Calculated properties

## Ho3NiSi2 (space group #62)
r2SCAN meta-GGA results
remark: 4f moments left out; the magnetic order is undecided
site magnetic moment (max.): 0.08 μB
magnetization: 0.07 T
Fermi-level spin polarization magnitude: 7 %

## ThCr2Si2-type BaNi2As2
r2SCAN meta-GGA results
E_f: -0.75 eV/atom